According to r2SCAN+SOC, electrons in Zr3Sn2S8 (C2/m) (remark: The undoped crystal's own electrons and holes change the coefficient by 10 μV/K or more up to 10¹⁸ per cm³ at 600 K and up to 10¹⁹ at 900 K, and the second set's often at heavier doping and lower temperature too. Those values hang on the gap, and on giving electrons and holes the same relaxation time. r2SCAN usually makes a gap too narrow. HSE06 gives these bands a gap of 1.03 eV) has a Seebeck coefficient α for a doping density of 1e+18/cm³ at 600 K of -556 μV/K, a Seebeck coefficient α for a doping density of 1e+19/cm³ at 600 K of -392 μV/K, a Seebeck coefficient α for a doping density of 1e+20/cm³ at 600 K of -215 μV/K and a Seebeck coefficient α for a doping density of 1e+21/cm³ at 600 K of -90 μV/K.
At the HSE06+SOC level, mobile electrons in double perovskite NaCa2IO6 shows a Seebeck coefficient α for a doping density of 1e+18/cm³ at 600 K of -532 μV/K, a Seebeck coefficient α for a doping density of 1e+19/cm³ at 600 K of -335 μV/K, a Seebeck coefficient α for a doping density of 1e+20/cm³ at 600 K of -154 μV/K and a Seebeck coefficient α for a doping density of 1e+21/cm³ at 600 K of -42 μV/K.
At the r2SCAN+SOC level, hole transport in ordered Ba0.5Sr0.5Hf0.5Zr0.5O3 (P21, #4) shows a Seebeck coefficient α for a doping density of 1e+18/cm³ at 600 K of 840 μV/K, a Seebeck coefficient α for a doping density of 1e+19/cm³ at 600 K of 642 μV/K, a Seebeck coefficient α for a doping density of 1e+20/cm³ at 600 K of 443 μV/K and a Seebeck coefficient α for a doping density of 1e+21/cm³ at 600 K of 246 μV/K.
According to HSE06+SOC, hole transport in magnesium ditantalate (MgTa2O6) (Pbcn, #60) (remark: The holes are so heavy that they may hop rather than move in bands, which the calculation assumes) has a Seebeck coefficient α for a doping density of 1e+18/cm³ at 600 K of 837 μV/K, a Seebeck coefficient α for a doping density of 1e+19/cm³ at 600 K of 638 μV/K, a Seebeck coefficient α for a doping density of 1e+20/cm³ at 600 K of 440 μV/K and a Seebeck coefficient α for a doping density of 1e+21/cm³ at 600 K of 245 μV/K.
According to HSE06+SOC, holes in Bi3CuS5 (C2/m) has a Seebeck coefficient α for a doping density of 1e+18/cm³ at 600 K of 85 μV/K, a Seebeck coefficient α for a doping density of 1e+19/cm³ at 600 K of 320 μV/K, a Seebeck coefficient α for a doping density of 1e+20/cm³ at 600 K of 175 μV/K and a Seebeck coefficient α for a doping density of 1e+21/cm³ at 600 K of 84 μV/K.
According to r2SCAN+SOC, hole transport in osmium disilicide (OsSi2) (C2/m, #12) (remark: The undoped crystal's own electrons and holes change the coefficient by 10 μV/K or more up to 10²⁰ per cm³ at 300 K, up to 10²⁰ at 600 K and up to 10²¹ at 900 K, and the second set's often at heavier doping and lower temperature too. Those values hang on the overlap, and on giving electrons and holes the same relaxation time. HSE06 gives these bands a gap of 0.24 eV) has a Seebeck coefficient α for a doping density of 1e+18/cm³ at 600 K of 42 μV/K, a Seebeck coefficient α for a doping density of 1e+19/cm³ at 600 K of 44 μV/K, a Seebeck coefficient α for a doping density of 1e+20/cm³ at 600 K of 57 μV/K and a Seebeck coefficient α for a doping density of 1e+21/cm³ at 600 K of 69 μV/K.
According to HSE06+SOC, mobile electrons in Ag2CdSiTeS3 (Cm, #8) has a Seebeck coefficient α for a doping density of 1e+18/cm³ at 600 K of -380 μV/K, a Seebeck coefficient α for a doping density of 1e+19/cm³ at 600 K of -192 μV/K and a Seebeck coefficient α for a doping density of 1e+20/cm³ at 600 K of -63 μV/K.
At the HSE06+SOC level, mobile electrons in Mg6HfO8 (Fm-3m, #225) shows a Seebeck coefficient α for a doping density of 1e+18/cm³ at 600 K of -456 μV/K, a Seebeck coefficient α for a doping density of 1e+19/cm³ at 600 K of -262 μV/K and a Seebeck coefficient α for a doping density of 1e+20/cm³ at 600 K of -97 μV/K.
At the HSE06+SOC level, electrons in CsLaZnTe3 (Cmcm) shows a Seebeck coefficient α for a doping density of 1e+18/cm³ at 600 K of -580 μV/K, a Seebeck coefficient α for a doping density of 1e+19/cm³ at 600 K of -383 μV/K, a Seebeck coefficient α for a doping density of 1e+20/cm³ at 600 K of -191 μV/K and a Seebeck coefficient α for a doping density of 1e+21/cm³ at 600 K of -55 μV/K.
At the HSE06+SOC level, holes in half-Heusler ScPdSb (F-43m) shows a Seebeck coefficient α for a doping density of 1e+18/cm³ at 600 K of 180 μV/K, a Seebeck coefficient α for a doping density of 1e+19/cm³ at 600 K of 300 μV/K, a Seebeck coefficient α for a doping density of 1e+20/cm³ at 600 K of 147 μV/K and a Seebeck coefficient α for a doping density of 1e+21/cm³ at 600 K of 52 μV/K.
According to HSE06+SOC, holes in SrBiCuSe3 (P21/m) has a Seebeck coefficient α for a doping density of 1e+18/cm³ at 600 K of 657 μV/K, a Seebeck coefficient α for a doping density of 1e+19/cm³ at 600 K of 461 μV/K, a Seebeck coefficient α for a doping density of 1e+20/cm³ at 600 K of 260 μV/K and a Seebeck coefficient α for a doping density of 1e+21/cm³ at 600 K of 52 μV/K.
According to HSE06+SOC, hole transport in yttrium orthoborate (YBO3) (Cmcm, #63) has a Seebeck coefficient α for a doping density of 1e+18/cm³ at 600 K of 772 μV/K, a Seebeck coefficient α for a doping density of 1e+19/cm³ at 600 K of 574 μV/K, a Seebeck coefficient α for a doping density of 1e+20/cm³ at 600 K of 376 μV/K and a Seebeck coefficient α for a doping density of 1e+21/cm³ at 600 K of 179 μV/K.
According to r2SCAN+SOC, electrons in YAg2SbS4 (P2/m) (remark: The undoped crystal's own electrons and holes change the coefficient by 10 μV/K or more up to 10¹⁸ per cm³ at 600 K and up to 10¹⁹ at 900 K, and the second set's often at heavier doping and lower temperature too. Those values hang on the gap, and on giving electrons and holes the same relaxation time. r2SCAN usually makes a gap too narrow. HSE06 gives these bands a gap of 0.79 eV) has a Seebeck coefficient α for a doping density of 1e+18/cm³ at 600 K of -441 μV/K, a Seebeck coefficient α for a doping density of 1e+19/cm³ at 600 K of -331 μV/K, a Seebeck coefficient α for a doping density of 1e+20/cm³ at 600 K of -172 μV/K and a Seebeck coefficient α for a doping density of 1e+21/cm³ at 600 K of -72 μV/K.
At the r2SCAN+SOC level, mobile electrons in NbCoSn half-Heusler (remark: The undoped crystal's own electrons and holes change the coefficient by 10 μV/K or more up to 10¹⁹ per cm³ at 900 K, and the second set's often at heavier doping and lower temperature too. Those values hang on the gap, and on giving electrons and holes the same relaxation time. HSE06 gives these bands a gap of 1.41 eV) shows a Seebeck coefficient α for a doping density of 1e+18/cm³ at 600 K of -742 μV/K, a Seebeck coefficient α for a doping density of 1e+19/cm³ at 600 K of -544 μV/K, a Seebeck coefficient α for a doping density of 1e+20/cm³ at 600 K of -348 μV/K and a Seebeck coefficient α for a doping density of 1e+21/cm³ at 600 K of -170 μV/K.
At the HSE level, hole transport in SmSF (P4/nmm, #129) shows a Seebeck coefficient α for a doping density of 1e+18/cm³ at 600 K of 651 μV/K, a Seebeck coefficient α for a doping density of 1e+19/cm³ at 600 K of 453 μV/K, a Seebeck coefficient α for a doping density of 1e+20/cm³ at 600 K of 258 μV/K and a Seebeck coefficient α for a doping density of 1e+21/cm³ at 600 K of 93 μV/K.
According to r2SCAN+SOC, hole transport in Ca2TiO4 (Pnma, #62) has a Seebeck coefficient α for a doping density of 1e+18/cm³ at 600 K of 751 μV/K, a Seebeck coefficient α for a doping density of 1e+19/cm³ at 600 K of 553 μV/K, a Seebeck coefficient α for a doping density of 1e+20/cm³ at 600 K of 354 μV/K and a Seebeck coefficient α for a doping density of 1e+21/cm³ at 600 K of 160 μV/K.
At the r2SCAN+SOC level, electrons in Mg2SnO4 (P4122) shows a Seebeck coefficient α for a doping density of 1e+18/cm³ at 600 K of -448 μV/K, a Seebeck coefficient α for a doping density of 1e+19/cm³ at 600 K of -254 μV/K and a Seebeck coefficient α for a doping density of 1e+20/cm³ at 600 K of -94 μV/K.
At the HSE06+SOC level, mobile electrons in hafnium pentatelluride (HfTe5) (Cmcm, #63) shows a Seebeck coefficient α for a doping density of 1e+18/cm³ at 600 K of -95 μV/K, a Seebeck coefficient α for a doping density of 1e+19/cm³ at 600 K of -166 μV/K, a Seebeck coefficient α for a doping density of 1e+20/cm³ at 600 K of -230 μV/K and a Seebeck coefficient α for a doping density of 1e+21/cm³ at 600 K of -91 μV/K.
At the HSE06+SOC level, electrons in LiP5 (Pna21) shows a Seebeck coefficient α for a doping density of 1e+18/cm³ at 600 K of -605 μV/K, a Seebeck coefficient α for a doping density of 1e+19/cm³ at 600 K of -407 μV/K, a Seebeck coefficient α for a doping density of 1e+20/cm³ at 600 K of -220 μV/K and a Seebeck coefficient α for a doping density of 1e+21/cm³ at 600 K of -98 μV/K.
According to r2SCAN+SOC, mobile electrons in Ta4Co5As5 (I-4, #82) (remark: The undoped crystal's own electrons and holes change the coefficient by 10 μV/K or more up to 10¹⁸ per cm³ at 900 K, and the second set's often at heavier doping and lower temperature too. Those values hang on the gap, and on giving electrons and holes the same relaxation time. r2SCAN usually makes a gap too narrow. HSE06 gives these bands a gap of 1.81 eV) has a Seebeck coefficient α for a doping density of 1e+18/cm³ at 600 K of -780 μV/K, a Seebeck coefficient α for a doping density of 1e+19/cm³ at 600 K of -582 μV/K, a Seebeck coefficient α for a doping density of 1e+20/cm³ at 600 K of -384 μV/K and a Seebeck coefficient α for a doping density of 1e+21/cm³ at 600 K of -190 μV/K.
At the HSE06+SOC level, mobile electrons in lithium monoarsenide (LiAs) (P21/c, #14) shows a Seebeck coefficient α for a doping density of 1e+18/cm³ at 600 K of -582 μV/K, a Seebeck coefficient α for a doping density of 1e+19/cm³ at 600 K of -385 μV/K, a Seebeck coefficient α for a doping density of 1e+20/cm³ at 600 K of -201 μV/K and a Seebeck coefficient α for a doping density of 1e+21/cm³ at 600 K of -82 μV/K.
According to r2SCAN+SOC, mobile electrons in Ba2LaSbO6 (R-3, #148) has a Seebeck coefficient α for a doping density of 1e+18/cm³ at 600 K of -651 μV/K, a Seebeck coefficient α for a doping density of 1e+19/cm³ at 600 K of -453 μV/K, a Seebeck coefficient α for a doping density of 1e+20/cm³ at 600 K of -260 μV/K and a Seebeck coefficient α for a doping density of 1e+21/cm³ at 600 K of -98 μV/K.
According to HSE06+SOC, mobile electrons in AgIn3As2S2 (P-4m2, #115) has a Seebeck coefficient α for a doping density of 1e+18/cm³ at 600 K of -268 μV/K and a Seebeck coefficient α for a doping density of 1e+19/cm³ at 600 K of -110 μV/K.
At the HSE06+SOC level, mobile electrons in Ti3O5(SeO3) (P1, #1) shows a Seebeck coefficient α for a doping density of 1e+18/cm³ at 600 K of -693 μV/K, a Seebeck coefficient α for a doping density of 1e+19/cm³ at 600 K of -495 μV/K, a Seebeck coefficient α for a doping density of 1e+20/cm³ at 600 K of -301 μV/K and a Seebeck coefficient α for a doping density of 1e+21/cm³ at 600 K of -128 μV/K.